Simulation summary

Task: estimate the r²SCAN+rVV10 result for an F atom (bonded to Ru of the surface; one of 2 alike) of reacted XeF2 (split into Xe (on Ru) and 2 × F (on Ru)) on Ru(0001) with a quarter monolayer of atomic oxygen adsorbed at hcp hollows in a (2×2) arrangement (0.99 nm⁻² coverage) (remark: other products may be lower).
Answer: distance from adsorbate F to the bonded surface Ru atom 1.92 Å and Δz above the uppermost heavy atom of the adsorbate-free surface 0.7 Å